## Ag on Ga2AsSb(110)
DFT-r2SCAN results
interface energy: 0.673 J/m²

## In0.125Al0.875N/Al0.875Ga0.125N on a (10−10) In0.125Al0.875N substrate
HSE06 with spin–orbit coupling results
remark: this method failed a lab check: barrier for holes
hole barrier from the first layer into the second: 0.189 eV

## R-3c CaCO3(10-14)/R-3c AlF3(0001) heterointerface
r²SCAN+rVV10 with HSE06 band edges results
valence offset (film less substrate): 4.98 eV
conduction offset (film less substrate): 1.36 eV

## P63/mmc Dy(10-10) on F-43m ZnSe(110), fit 2
r²SCAN+rVV10 with HSE06 band edges results
remark: this method failed a lab check: a barrier's change between two metals on one substrate; 4f levels left out
electron barrier: 0.694 eV
hole barrier: 1.65 eV

## UNiAs2 (uranium nickel arsenide) in P4/nmm
DFT-r2SCAN results
volume: 18.3 Å³ per atom

## Hf2GaC (hafnium gallium carbide) in P63/mmc, (20-21) facet
DFT-r2SCAN results
surface energy: 2.09 J/m²

## BN on BiI3
r²SCAN+rVV10 with HSE06 band edges results
remark: this method failed a lab check: barrier for holes
hole barrier from the lower sheet into the upper: -0.108 eV

## Im-3m Fe(100) on R-3m KNdTe2(10-11), fit 2
r²SCAN+rVV10 results
shortest distance across: 2.65 Å
interface dipole: 0.795 eV

## ZnSe/ZnS0.5625Se0.1875Te0.25 on GaAs(110)
HSE06 with spin–orbit coupling results
electron barrier from the first layer into the second: 0.0505 eV
hole barrier from the first layer into the second: -0.236 eV
theoretical first layer's gap: 2.32 eV
theoretical second layer's gap: 2.13 eV

## GaN/In0.3125Al0.1875Ga0.5N on a (0001) In0.25Ga0.75N substrate
HSE06 with spin–orbit coupling results
remark: this method failed a lab check: barrier for holes
hole barrier from the first layer into the second: -0.0282 eV

## P6/mmm NbAu2(11-20) with a P63/mmc Mg(0001) overlayer, coincidence cell 2
r²SCAN+rVV10 results
work of separation: 2.81 J/m²
shortest distance across: 2.59 Å
contact potential: -1.26 eV

## Fdd2 Au2O3(110) with a Fd-3m C(100) overlayer
r²SCAN+rVV10 results
shortest distance across: 1.29 Å
interface dipole: -0.470 eV

## Pnma Ni2Si(001) on Fm-3m ZrO2(110)
r²SCAN+rVV10 results
remark: this method failed a lab check: work of separation
work of separation: 2.55 J/m²

## Pm-3m BaZrO3(100)/R-3m Bi2Se3(0001) heterointerface
r²SCAN+rVV10 with HSE06 band edges results
valence offset (film less substrate): -0.751 eV
conduction offset (film less substrate): 3.71 eV

## amorphous SiO2/HfO2 stack with an oxide layer whose cations are 50% lithium and 50% praseodymium
DFT-r2SCAN results
remark: a learned potential made the glass
threshold shift: -0.814 V
added thickness: 1.81 Å
energy per cation from its crystalline oxide: -0.634 eV

## P3121 GaPO4(0001) with a F-43m CdTe(111)A overlayer, coincidence cell 2
r²SCAN+rVV10 results
shortest distance across: 2.16 Å